Simulation summary

TiNbSb(100) (space group I4mm), d_slab = 5.3 Å
functional: DFT-r2SCAN
D(E) averaged from about 0.2 eV below to about 0.2 eV above E_F: 1.093 states/eV per atom